ZnMn2TiO6 in R3, -0.75% biaxial strain parallel to (0001) by DFT-r2SCAN → net magnetization 0.20 μ_B/atom
HfMnIr2Co2Ga2 in P-4m2 by HISS → net magnetization 0.69 μ_B/atom
FeBr4 in I-42m by HSE06+D3(BJ) → net magnetization 0.80 μ_B/atom
cubic perovskite KMnCl3, pressure: 1 GPa by DD-r2SCANH → net magnetization 0.00 μ_B/atom
MnRuPtGa in R3m by DFT-r2SCAN → net magnetization 0.00 μ_B/atom
TiFe6Ge4Si2 in P6/mmm, uniaxial strain ∥ [1-100]: +3% by DFT-r2SCAN → net magnetization 0.00 μ_B/atom
HfZrIr2Co2In2 in P-4m2, -2.4% biaxial strain parallel to (001) by HSE03 → net magnetization 0.26 μ_B/atom
MnFeGe in P63/mmc by DFT (LDA) → net magnetization 0.89 μ_B/atom
Ti4Mn3Pd in P4/mmm by TASK (remark: doubtful) → net magnetization 0.41 μ_B/atom
CoPt4Ni8 in C2/m by optPBE-vdW → net magnetization 0.63 μ_B/atom
V2PdPtGe2 in Pmc21 by rev-vdW-DF2 (remark: not the ground state) → net magnetization 0.32 μ_B/atom
Zn3Mn3Se2Te4 in P3m1 by DFT-HSE06 (remark: doubtful: the run may have ended in a false, metastable or unconverged electronic or spin state) → net magnetization 1.25 μ_B/atom
Mg2Mn2S3Te in R3m by revM11 → net magnetization 1.25 μ_B/atom
CuSiF6 in R-3 by DFT-r2SCAN → net magnetization 0.12 μ_B/atom
Cr2NiAu in P4/mmm by DFT-PBEsol → net magnetization 0.00 μ_B/atom
Fe3IrSi4 in R3 by DFT-HSE06 → net magnetization 0.62 μ_B/atom